{"formula": "β-silver aluminium oxide", "case": "H interstitial defect", "xc": "HSE06", "transition level ε(+1/0) measured from the VBM [eV]": 2.32, "transition level ε(+1/0) measured down from the CBM [eV]": 0.07}
{"formula": "alpha-anhydrous magnesium sulfate", "case": "N incorporated on the O sublattice, at (x, y, z) = (0.23, 0.46, 0.25), Wyckoff 8g", "xc": "r2SCAN with HSE06 band edges", "remark": "further charges may be stable", "transition level ε(0/-1) measured from the VBM [eV]": 3.08, "transition level ε(0/-1) measured down from the CBM [eV]": 4.70}